monoclinic Ac1 Br1 N2 O6 (C2/c) / r2SCAN meta-GGA / avg. Bader charge (Ac): 2.41 e / avg. Bader charge (N): 0.92 e / avg. Bader charge (Br): -0.71 e / avg. Bader charge (O): -0.59 e
trigonal Ba1 La4 O15 Ti4 (P3c1) / r2SCAN meta-GGA / avg. Bader charge (Ba): 1.58 e / avg. Bader charge (La): 2.17 e / avg. Bader charge (Ti): 2.30 e / avg. Bader charge (O): -1.30 e
orthorhombic Ni2 Si1 Zr1 (Cmcm) / r2SCAN meta-GGA / avg. Bader charge (Ni): -0.69 e / avg. Bader charge (Zr): 1.65 e / avg. Bader charge (Si): -0.26 e
hexagonal C2 N1 Nb4 Sn1 (P-6m2) / r2SCAN meta-GGA / avg. Bader charge (Nb): 1.52 e / avg. Bader charge (Sn): -0.63 e / avg. Bader charge (C): -1.90 e / avg. Bader charge (N): -1.65 e
Ni6Cu5Ge (Immm) / r2SCAN meta-GGA / avg. Bader charge (Ni): -0.06 e / avg. Bader charge (Cu): 0.04 e / avg. Bader charge (Ge): 0.18 e
orthorhombic Gd1 O3 V1 (Pnma) / r2SCAN+U / avg. Bader charge (Gd): 2.15 e / avg. Bader charge (V): 1.92 e / avg. Bader charge (O): -1.36 e
cubic Au1 Ca1 Ga1 La1 (F-43m) / r2SCAN meta-GGA / avg. Bader charge (Ca): 1.37 e / avg. Bader charge (La): 1.39 e / avg. Bader charge (Au): -1.54 e / avg. Bader charge (Ga): -1.22 e
Fe8Si (I4/mmm) / r2SCAN meta-GGA / avg. Bader charge (Fe): 0.04 e / avg. Bader charge (Si): -0.29 e